According to PBEsol on rescaled r²SCAN geometries, Cl trapped at a vacancy of Al in Mo3Al (Pm-3n) (Cl next to 11 Mo, including the vacancy's formation, Cl taken from HCl with release of H2, removed Al referred to the pure element) (remark: not checked against measurements) has a solution energy (without zero-point energy) of 5.07 eV and a solution energy (with zero-point energy from r2SCAN) of 5.05 eV.
At the optB88-vdW//rev-vdW-DF2 level, the (1 0 2) Ni2Si surface (Pnma) (outer planes as cut: Si/Si/Si/Ni at depths of 0.0/0.1/0.2/0.4 Å, axes: 5.0 × 3.7 × 7.0 Å) (remark: not checked against measurements) shows a surface energy (at mid-range chemical potentials) of 2.05 J/m².